Computed values

| compound | space group | system | method | remark | me* [m_e] |
|---|---|---|---|---|---|
| Ga3N2P | R32, #155 | using the Ga3N2As cell parameters | HSE06 | - | 0.28 |
| BrH3Sn | Cmc21, #36 | - | r2SCAN+D3(BJ) | - | 0.45 |
| CaO8Se2Tl2 | R-3m, #166 | - | r2SCAN | doubtful: two programs disagree under PBEsol | 0.73 |
| AlO4V | I41/amd, #141 | - | MS2 | - | 2.90 |